Simulation summary

crystal, symmetry, functional, bulk modulus [GPa]
C5 Nb1 Zr4, #166, r2SCAN, 246
Ti3 Zr4, #176, r2SCAN, 102